Within vdW-DF-cx, silver tetrafluoroaurate in I4/mcm (+2% biaxial strain in the (001) plane, other dimensions held) is found to have a strain energy of 3.369 meV per atom and a mean in-plane stress σ_∥ (positive = tensile) of 1.771 GPa.
alpha-stannous sulfide in Pnma (-0.5% uniaxial strain along [001]) was studied in rev-vdW-DF2 (remark: doubtful), where its electron band mass equals 0.19 mₑ. In experiments on unstrained SnS (orthorhombic, Pnma), the electron mass is 0.45 m_e (density-of-states).